First-principles data

DFT (PBE) predicts that substitutional Sb on the Mg site in cubic Mg2Si (1 in 32) has a calculated gap between filled and empty levels of 0.000 eV.

HSE03 predicts that an isolated sheet of GeYSbTe4 (remark: doubtful: the step to a band edge, which was taken from another method's bands, may not hold here) has a calculated gap between filled and empty levels of 0.000 eV.